Simulation summary

When N on O's site next to interstitial H in hexagonal La2O3 [P-3m1] (charge 0, on the O site with 6 La at 2.73 Å, atom: O with 4 La at 2.33 to 2.44 Å, 4.8 Å from the defect) is calculated with PBEsol ΔSCF on r²SCAN geometries (remark: such values missed their lab check), the O 1s BE shift referenced to the same crystallographic site in the pristine host is 0.08 eV and the O 1s XPS chemical shift vs. the mean of all oxygen sites in the defect-free crystal is 0.21 eV.
When an O atom (bonded to 3 In and 1 Ga at 1.93 to 2.26 Å) in InGaZnO<sub>4</sub> in the amorphous phase (quenched sample no. 8, free of defects) is calculated with r²SCAN with semicore states (remark: such values missed their lab check; a learned potential made the glass), the ¹⁷O quadrupole coupling constant (C_Q) is -2.11 MHz.
When wz-Al<sub>0.75</sub>Sc<sub>0.25</sub>N with Si and compensating vacancies on 6.25% and 2.08% of the cation lattice sites, respectively ((0001) thin film under -1% biaxial strain, one quasirandom Al<sub>32</sub>Sc<sub>12</sub>Si<sub>3</sub>N<sub>48</sub> supercell, monodomain state) is calculated with r²SCAN+rVV10 (remark: not checked against measurements), the e33 piezoelectric coefficient is 1.96 C/m2, the e31 piezoelectric coefficient is -0.64 C/m2, the e15 piezoelectric coefficient is -0.36 C/m2 and the thin-film piezoelectric stress constant e31,f (clamped) is -1.53 C/m2.
We ran ωB97M-V//ωB97X-D3(BJ) on gaseous Br2 (name: bromine) (remark: not checked against measurements) and found that its vertical electron affinity is 1.32 eV and its adiabatic electron affinity (AEA) is 2.61 eV.